Simulation summary

When L12 CrPt3 is calculated with GGA-PBE, the D_calc is 17.65 g cm⁻³, the E_coh per atom is 5.43 eV/atom and the N(E_F) is 1.37 per eV per atom.
When Hf3Ni2IrAl3 in P-62m, #189 is calculated with r²SCAN, the D_calc is 10.61 g cm⁻³, the formation energy ΔE_cp relative to the most competing phases is 23 meV atom⁻¹, the E_coh per atom is 5.89 eV/atom and the N(E_F) is 0.52 per eV per atom.
When BiGeTe3 in P21/c is calculated with r²SCAN+D4, the D_calc is 6.59 g cm⁻³.
When LuSI (hexagonal) is measured, the density is 5.7 g/cm³ (X-ray density). We ran GGA-PBE on LuSI in P42/mmc, #131 and found that its D_calc is 5.76 g cm⁻³, its formation energy ΔE_cp relative to the most competing phases is 39 meV atom⁻¹ and its E_coh per atom is 4.57 eV/atom.
When LaMgCu2 in Fm-3m, #225 is calculated with r²SCAN, the D_calc is 5.93 g cm⁻³, the formation energy ΔE_cp relative to the most competing phases is 66 meV atom⁻¹, the E_coh per atom is 3.46 eV/atom and the N(E_F) is 1.03 per eV per atom.
When TiTa3O6 in R-3, #148 is calculated with GGA-PBE, the D_calc is 8.60 g cm⁻³, the formation energy ΔE_cp relative to the most competing phases is -39 meV atom⁻¹ and the E_coh per atom is 7.39 eV/atom.
When RaCrF4 in I4/mcm is calculated with r²SCAN+U, the D_calc is 5.42 g cm⁻³.
When CrVO4 in I41md is calculated with GGA-PBE, the D_calc is 4.67 g cm⁻³, the formation energy ΔE_cp relative to the most competing phases is 57 meV atom⁻¹, the E_coh per atom is 5.81 eV/atom and the N(E_F) is 0.20 per eV per atom.
We ran r²SCAN+rVV10 on K2AgTaSe4 in Fddd, #70 and found that its D_calc is 4.66 g cm⁻³ and its E_coh per atom is 4.04 eV/atom.
When PtAs2 (sperrylite, Pa-3) is measured, the density is 10.58 g/cm³ (natural crystal). When sperrylite (PtAs2) (NSP calculation) is calculated with GGA-PBE, the D_calc is 10.31 g cm⁻³ and the E_coh per atom is 4.34 eV/atom.
When GdAuAl3 in I4mm is calculated with r²SCAN, the D_calc is 7.36 g cm⁻³, the formation energy ΔE_cp relative to the most competing phases is -32 meV atom⁻¹, the E_coh per atom is 4.29 eV/atom and the N(E_F) is 0.23 per eV per atom.
We ran GGA-PBE on Hf7O8N4 in P1, #1 and found that its D_calc is 10.29 g cm⁻³ and its E_coh per atom is 7.53 eV/atom.